First-principles data

Within DFT (r2SCAN), PdAuZn in Cm is found to have an average interband contribution to Im(ε) in the 800–2500 nm range of 25.
Within DFT (r2SCAN), Y2CrGaC in P4/mmm is found to have an average interband contribution to Im(ε) in the 800–2500 nm range of 20.
Within DFT (r2SCAN), Hf4AlGe in P4/mcc is found to have an average interband contribution to Im(ε) in the 800–2500 nm range of 27.
Ti4CN in P2/m was studied in DFT (r2SCAN), where its average interband contribution to Im(ε) in the 800–2500 nm range equals 22.